crystal & case & method & remark & avg. ¹¹⁵In QCC magnitude (C_Q, all sites) [MHz] & magnitude of the ¹¹⁵In quadrupole coupling constant C_Q averaged over the 13 atoms with 5 O nearest neighbors [MHz] & magnitude of the ¹¹⁵In quadrupole coupling constant C_Q averaged over the 10 atoms with 6 O nearest neighbors [MHz] \\
\hline
reduced-density amorphous InGaZnO$_4$ (ρ = 5.53 g cm⁻³) & 24 In atoms, quenched structure 8, no defects & r²SCAN with semicore states & such values missed their lab check, which had only other elements; a learned potential made the glass & 227 & 252 & 200 \\